In₂GaTe₂Se [Immm, #71], +1.5% uniaxial strain along [010] by DFT-r2SCAN → longest Ga bond length in the first coordination shell 3.100 Å, average transverse strain -0.328 %
MnPtO3 [R3c] by PET-OMat-S (machine-learned potential) → C44 78.90 GPa, VRH Poisson's ratio 0.345, longitudinal acoustic velocity (polycrystalline average) 5.270 km/s, transverse acoustic velocity v_T in polycrystalline form 2.563 km/s, θ_D from elastic constants 379.7 K
ScTaMnCo [P4mm, #99] by PET-OMat-S (machine-learned potential) → mean atomic volume 14.8 Å³ per atom
Be₂Ir₄GaAl [R3̄m, #166], -1.6% biaxial strain in the (0001) plane by DFT-PBEsol → DOS near E_F (about ±0.2 eV) 0.261 states/eV per atom, strain energy 8.782 meV atom⁻¹, half-trace of the in-plane stress tensor (compression negative) -7.062 GPa